4H-SiC, As incorporated on the Si sublattice next to an O interstitial defect, 4H polytype, charge +1, C1 symmetry, local vibrational mode: the only one, an asymmetric C-O-Si stretch
functional: r²SCAN
mode kinetic energy fraction on the defect O: 0.60
fraction of the mode's kinetic energy on a C atom 1.38 Å from the defect's O atom: 0.34
fraction of the mode's kinetic energy on a Si atom 1.60 Å from the defect's O atom: 0.04
tilt of the defect O atom's oscillation direction away from the c-axis: 9 degrees

the reaction SiH2F* → SiHF* + H* on Co/Si-terminated CoSi(100)
functional: r2SCAN+rVV10//rev-vdW-DF2
remark: not checked against measurements; the slab's lower magnetic state isn't used
ΔrE for separately adsorbed species: 0.21 eV

the aqueous cleavage of the Si-O bond of Si(OSiH3)2F-OSiH3 (a cluster model of SiO2) by HF2⁻, 3 further explicit waters, etchant at 1 mol/L, associative path
functional: ωB97M-V/C-PCM//B3LYP-D4
remark: this method missed its lab check
relative Gibbs energy of the pre-reactive complex (25 °C, separated reactants as zero): 34.0 kJ mol⁻¹
G(TS1) − G(separated reactants) for Si–F formation at 25 °C: 39.2 kJ mol⁻¹
ΔG of the first intermediate (adduct) vs. separated reactants at 25 °C: 15.5 kJ mol⁻¹
free energy of the second transition state (Si-F bond formation with 3 hydrogen transfers) with respect to the isolated reactants at 25 °C: 57.0 kJ mol⁻¹
Gibbs energy ΔG of the 2nd intermediate (addition complex) relative to the infinitely separated reactants at 25 °C: 22.4 kJ mol⁻¹
TS3 free energy vs. free reactants (Si-O bond rupture, 25 °C): 28.4 kJ mol⁻¹

gas-phase reaction InH2(NCO) → InH + HNCO
functional: ωB97M(2)//PBE0-D3(BJ)
remark: not checked against measurements
ΔH_rxn at 298 K: 80.6 kJ mol⁻¹

(0001) Al0.25Ga0.75N capped with Al2O3, O atom (bonded to 3 Al at 1.74 to 1.84 Å; 2.8 Å from the defect's centre; 5.1 Å into the amorphous Al2O3 from the interface at the Ga face (0001) of Al0.25Ga0.75N) at an O vacancy (charge 0; 3.2 Å into the amorphous Al2O3 from the interface at the N face (000-1) of Al0.25Ga0.75N) in a stack
functional: r2SCAN ΔSCF on HSE06 geometries
remark: atoms' shifts narrowly missed their lab check; one small model of the interface; the glass has partly ordered
oxygen 1s binding energy minus its average over the interior of the amorphous Al2O3 lacking the defect: 0.11 eV

reaction CdBr2(g) + e⁻ → CdBr⁺(g) + Br(g) + 2e⁻
functional: CCSD(T)//ωB97X-D3(BJ)
remark: not checked against measurements
thermodynamic threshold energy at 0 K: 11.84 eV

adatom on Co(0001), reaction CoCl2(NH3)* → CoCl2(NH3)(g) at the added Co atom (originally bonded to 3 Co), lateral cell area of 1.31 nm²
functional: RPBE//r2SCAN+rVV10
remark: not checked against measurements; a state may be metastable
desorption energy (E_des) of the etch product: 1.43 eV

the reaction CHCCHCHCCHO* → CHCCHCHC* + HCO* on W(110)
functional: r2SCAN+rVV10//rev-vdW-DF2
remark: the same calculation in rev-vdW-DF2 missed its lab check
barrier height from the adsorbed reactant to the transition state: 0.85 eV

gaseous RuH(PF3), name: hydrido(trifluorophosphine)ruthenium
functional: ωB97M-V//ωB97X-D3(BJ)
remark: spin-contaminated
E(anion//anion) − E(anion//neutral): -0.53 eV

bare (001) surface of the monoclinic polymorph of WO3, ordered monolayer of the phosphonic acid C12H11O3P (R-PO(OH)2 → RPO3H* + H*, R = biphenyl-4-yl, H* on a surface anion), 3.69 molecules/nm², 2 per cell
functional: r2SCAN+rVV10 on rev-vdW-DF2 geometries
remark: this kind of calculation missed its lab check; such changes were mostly too negative; protons moved, so the layer isn't quite the equation's product
work function change upon coating (vacuum level shift, no band bending): -2.22 eV

BCl adsorbed on the Ni(111) surface
functional: rev-vdW-DF2
q_ads (Bader): 0.02 e
work-function difference between the surface with and without the adsorbate, one adsorbate per 0.85 nm²: 0.04 eV
top harmonic vibrational frequency of the adsorbed species: 921 1/cm

asymmetrical tilt grain boundary Σ3 (11 11 -1)/(115), rotation axis [1-10], in fcc Ir
functional: r²SCAN
remark: this method missed its lab check; may include another fault beside the boundary
grain boundary energy: 1.185 J/m^2
excess volume divided by interface area, δV: 0.18 Å

[Ru(H2O)6]²⁺ + C3H3N2⁻ = [Ru(C3H4N2)(OH)(H2O)4]⁺ + H2O (aqueous), ligand, in any protonation state: pyrazole
functional: LC-ωPBE-D3(BJ)/SMD//B3LYP-D4 with no outer waters
remark: the same calculation in ωB97M-V/SMD missed its lab check; the method's mean absolute error on like measurements is 8.8 log units
log stability constant (log₁₀ K) at 25 °C: 20.4

water-induced Si–Si bond scission in the SiH2(OH)-SiH(SiH3)2 cluster model of silicon in aqueous solution, model with 3 extra explicit waters, reacting directly in pure water without forming an adduct
functional: ωB97M-V/SMD//B3LYP-D4
remark: this method missed its lab check
gas-phase electronic contribution to ΔG‡ at 25 °C: 70.5 kJ mol⁻¹
contribution of implicit solvation to the free energy of activation at 25 °C: -40.4 kJ mol⁻¹
zero-point energy contribution to the Gibbs free energy of activation at 25 °C: 5.7 kJ mol⁻¹
finite-temperature enthalpy correction to the Gibbs free energy barrier (without ZPVE) at 25 °C: -2.1 kJ mol⁻¹
activation entropy term −TΔS‡ at 25 °C: 47.3 kJ mol⁻¹

the aqueous cleavage of the Si-Ge bond of SiF3-GeH3 (a cluster model of SiGe) by OH⁻, 3 further explicit waters, etchant at 1 mol/L, associative path
functional: ωB97M-V/SMD//B3LYP-D4
remark: this method missed its lab check
relative Gibbs energy of the pre-reactive complex (25 °C, separated reactants as zero): 32.6 kJ mol⁻¹
ΔG of the first intermediate (adduct) vs. separated reactants at 25 °C: 18.8 kJ mol⁻¹
Gibbs energy ΔG of the 2nd intermediate (addition complex) relative to the infinitely separated reactants at 25 °C: -69.7 kJ mol⁻¹
TS3 free energy vs. free reactants (Si-Ge bond rupture, 25 °C): -19.4 kJ mol⁻¹
Gibbs energy at 25 °C of the third reaction intermediate (bond broken, new group bonded to the center) minus that of the separated reactants: -36.9 kJ mol⁻¹
Gibbs energy of the fourth intermediate relative to the separated reactants (with the bond broken and a new group on the center, 25 °C): -42.2 kJ/mol

CH3C adsorbed on Al/Ni-terminated NiAl(110), simulation cell of 0.94 nm² in the surface plane
functional: RPBE//rev-vdW-DF2
remark: not checked against measurements
E_form per adsorbate (mean, 7.5 nm⁻², reference states CH4(g), H2(g)): 3.03 eV
E_form per adsorbate (mean, 8.5 nm⁻², reference states CH4(g), H2(g)): 3.10 eV
E_form per adsorbate (mean, 9.6 nm⁻², reference states CH4(g), H2(g)): 3.44 eV

Zr-doped SrTiO3 perovskite (4 Zr replacing Ti per 8 f.u.), a single unstressed quasirandom cell of Cc symmetry, pseudocubic lattice parameters a ≤ b ≤ c
functional: r2SCAN+rVV10
remark: not checked against measurements; omits the quantum motion that keeps real SrTiO3 non-polar; includes local shifts around the defects
average a-axis polar displacement of titanium atoms: 0.049 Å
average b-axis polar displacement of titanium atoms: 0.079 Å
site-averaged Ti polar displacement δc: 0.079 Å

Ru(0001), with a quarter layer of O in hcp hollows (2×2), O atom (bonded to C, and to Ru of the surface; one of 3 alike) of intact adsorbed tricarbonyl(1,3-cyclohexadiene)ruthenium, coverage 0.99 per nm²
functional: RPBE ΔSCF on r2SCAN+rVV10 geometries
remark: not checked against measurements
core-level O 1s binding-energy shift (relative to O bonded to C in gaseous Ru(chd)(CO)3, after adding the adsorbate-free surface's work function): -2.89 eV

Zr_Al at the 180° domain wall parallel to (11-20) in hexagonal wurtzite AlN, armchair IDB, q = +1, 1 defect per 107 Å² of wall, rigid planar wall motion
functional: r2SCAN on r2SCAN+rVV10 geometries
remark: not checked against measurements
barrier to domain-wall motion in the defect-free reference, same wall area: 2.048 eV

one Sc atom on free-standing monolayer h-BN with a six-atom hole (one ring)
functional: rev-vdW-DF2 on r2SCAN+rVV10 geometries
remark: the same calculation in r2SCAN+rVV10 missed its lab check
binding energy at the global-minimum site with respect to the free atom, positive if bound: 7.13 eV
energy of the most strongly bound site measured from the adatom state on the pristine sheet: -6.60 eV

hydroxylated wz-ZnO(0001) with a bridging OH density of 5.6 nm⁻², after HF adsorption to 0.9 nm⁻², lateral cell area of 1.08 nm²
functional: r2SCAN+rVV10
remark: a rebuilt layer, which a real surface needn't reach; the polar slab has an unscreened field
average Bader charge on added H atoms coordinated to 1 O: 0.62 e
⟨d(H–O)⟩ for added H bonded to 1 O: 0.985 Å

MoI3 on Si-terminated Mo3Si(110)
functional: r2SCAN+rVV10//rev-vdW-DF2
remark: the same calculation in rev-vdW-DF2 missed its lab check
binding energy to the surface (negative if bound): -4.99 eV
energy of formation from Mo(s), HI(g) and H2(g): -4.57 eV

CH3CH* → CH3C* + H* step on the Si-terminated IrSi(011) slab (axes b < a < c)
functional: rev-vdW-DF2
remark: not checked against measurements
ΔrE for separately adsorbed species: 0.55 eV

amorphous 1:1:2 indium-gallium-zinc oxide, O atom (neighbours Ga at 1.88 Å (which has 4 O), Zn at 1.88 Å (3 O), Zn at 2.02 Å (4 O); 3.17 Å from the defect) at an O vacancy (charge +1; the missing O was bonded to 3 In and 1 Zn; nearest metals In at 2.0 Å, Zn at 2.0 Å, In at 2.4 Å, In at 2.8 Å and Zn at 3.7 Å)
functional: HSE06 on r2SCAN geometries
remark: a learned potential made the glass; this form is never the stable one in HSE06
integrated s spin density within the atom's PAW sphere: 0.006 electrons
p component of the local spin magnetization in the PAW sphere: 0.049 electrons